At the r2SCAN+rVV10 level, a C atom (bonded to 3 H and C) of intact adsorbed Si(nPr)Cl3 on hydroxylated monoclinic HfO2(-111) surface (2.3 terminal OH/nm², 2.3 bridging OH/nm²) (surface coverage 0.76 nm⁻²) (remark: at best metastable, as a reacted form is lower) shows a d_C-H of 1.09 Å, a d_C-C of 1.52 Å and a Δz above the uppermost heavy atom of the adsorbate-free surface of 4.4 Å.
According to r2SCAN+rVV10, the reaction SiH4(g) → SiH3* + H* (dissociative adsorption; SiH3 goes to the C atom and H to the Si atom) at two bonded surface atoms (bare Si and bare C) on otherwise H-covered 4H-SiC(11-20) (1.07 nm² cell) has a transition-state interatomic distance of the Si–C bond made in the reaction of 2.69 Å, a transition-state interatomic distance of the H–Si bond made in the reaction of 1.70 Å, a d(Si–H) at the TS (bond cleaved) of 1.62 Å and a lower bound on the imaginary frequency of the transition state of 174 1/cm.
At the r2SCAN+rVV10 level, a gain peak (mostly the symmetric C-H stretch of CH3 bonded to C) in the infrared difference spectrum (after less before, reacting groups only, field normal to the surface, 20 cm-1 line width) of the step O-H* + Si(nPr)Cl3 → O-Si(nPr)Cl2* + HCl on OH-terminated amorphous SiO2 (4.1 OH nm⁻²) (cell area 1.5 nm²) (remark: not checked against measurements; one small patch, and a learned potential made the glass; the product may have lower forms) shows an increase in IIR per cell, reported as one line of the same peak amplitude of 6.3 km/mol.
According to r2SCAN+rVV10, SiMe3(NMe2) adsorbed on amorphous Al2O3 with 7.2 F per nm² (adsorbed without dissociation, 0.90/nm²) (remark: one small patch, and a learned potential made the glass; the surface is metastable, as it has a lower form; a bond of the surface opens) has a length of the shortest adsorbate-to-surface N-Al bond of 2.02 Å, a largest Δr(Si–N) upon adsorption of 0.117 Å, a largest Δr(C–N) upon adsorption of 0.056 Å and a largest Δr(Si–C) upon adsorption of -0.024 Å.
According to HSE06 on r2SCAN geometries, an O atom (bonded to 1 In and 2 Ga; 2.82 Å from the defect) at an O vacancy holding one H (charge +1; as H on metal; the missing O was bonded to 3 In and 1 Zn; nearest metals Zn at 2.1 Å, In at 2.1 Å, In at 2.6 Å, In at 2.8 Å and Ga at 3.0 Å) in amorphous-phase InGaZnO4 (remark: such values missed their lab check; a learned potential made the glass; the structure isn't a minimum in HSE06) has a C_Q(¹⁷O) of 5.63 MHz.
At the r2SCAN+rVV10 level, isopropanol adsorbed on bare TiN(100) surface (1.16 nm² supercell) (remark: its electronic state is in doubt) shows a change in surface dipole moment per simulation cell upon adsorption (positive when its positive end faces outward) of 0.29 e Å, an adsorption-induced work function change of -0.46 eV, a ZPE correction to the adsorption energy of 0.04 eV and an adsorption entropy ΔS_ads at 250 °C and 1 bar, harmonic approximation of -163 J/(mol K).
According to CCSD(T)//ωB97X-D3(BJ), gaseous Ti(OEt) (name: ethoxotitanium) (remark: not checked against measurements) has an E(neutral) − E(anion) at the anion's equilibrium geometry of 0.96 eV.
According to harmonic transition-state theory on optB88-vdW//rev-vdW-DF2, bond cleavage in NH3* yielding NH2* and H* on the (0001) facet of Ru after preadsorption of 1.3 C5H4Et per nm² (surface cell area 1.59 nm²) (remark: the same calculation in rev-vdW-DF2 missed its lab check on clean surfaces' barriers; any barrier to entering the layer is left out) has a log₁₀ of the reaction probability per gas-surface collision at 300 °C, without blocking by the layer of -4.0.
According to HSE06, polar Pca2₁ ZrO2 containing Er on 12.5% of cation sites together with compensating O-site vacancies on 3.12% of O sites (fully relaxed (zero stress), one Zr28Er4O62 SQS realization, single ferroelectric domain, Voigt axes 1 ∥ long lattice vector and 3 ∥ P counted from fluorite) (remark: not checked against measurements; a more distorted form of the stress-free polar phase is lower) has a d33 of -0.9 pm/V, a d31 of -1.2 pm/V, a d32 of -2.4 pm/V, a d15 of -0.8 pm/V, a d24 of 9.3 pm/V and an effective piezoelectric coefficient d33,f of a clamped film along c of -2.00 pm/V.
At the r²SCAN level, a Ni interstitial in c-Si (most stable configuration of each charge state) shows a defect relaxation volume for q = 0 of 4.3 Å3, a formation energy sensitivity to equibiaxial tensile strain in the (001) plane for the defect with charge 0, ∂E_form/∂ε of -33 meV/%, a rate of change of the formation energy with uniaxial-stress tensile strain along [110], q = 0, lowest value over orientations of -23 meV/% and a strain derivative of the defect formation energy for uniaxial stress along [110] (tensile strain positive), charge state 0, maximum over defect orientations of -8 meV/%.
At the r²SCAN level, a near-interface Ge dangling bond with three Ge back-bonds at Al2O3/Ge(001) (0.7 Å into the Ge from interface 1, the upper (001) face of Ge against Al2O3, total charge +1, reaction: Ge-H → bare Ge + H in a nearby bond) (remark: one path at one site in one model; the bonds that change differ from those named; an end point may not be fully relaxed; more than one step, with one saddle converged; not checked against measurements) shows an energy of the transition state relative to the neutral passivated site alone and a hole at the valence edge of Ge of 1.03 eV.
At the r2SCAN ΔSCF level, a hydroxyl's O at interstitial H (charge +1) in amorphous In-Ga-Zn oxide (In:Ga:Zn = 1:3:2) (remark: a learned potential made the glass; without the cell's charged background, about 0.2 eV higher per unit of positive charge) shows a mean O 1s binding energy of 21 sites minus that of all O atoms in the defect-free film of 1.50 eV, an O 1s BE shift vs. the defect-free film's O mean (lowest of 21 sites) of 0.85 eV, an O 1s core-level binding energy shift relative to the O average in the defect-free film (maximum over 21 sites) of 2.30 eV, an O 1s core-level binding energy shift relative to the O average in the defect-free film, averaged over the 4 sites bonded to 1 In and 1 Ga of 1.40 eV, a mean O 1s core-level binding-energy shift over the 3 sites bonded to 1 In, 1 Ga and 1 Zn (relative to the O mean in the defect-free film) of 1.77 eV and an O 1s core-level binding energy shift relative to the O average in the defect-free film, averaged over the 3 sites bonded to 1 In and 2 Zn of 1.27 eV.